First-principles data

Ti2FeIr2PdAl2 [P-4m2], -2% biaxial strain in the (001) plane by DFT-PBEsol (remark: without LO-TO splitting) → highest Γ-point phonon frequency 366 1/cm